Computed values

MoP [#187], free-standing 3.02 nm thick (0001) film, ordered array of 5.5 fluorine adatoms per nm² on the upper face of 19 atomic layers ending in molybdenum on both sides by r2SCAN (remark: not checked against measurements) => energy of adsorption per fluorine atom from 1/2 F$_2$, negative when bound, neglecting zero-point vibrations -4.25 eV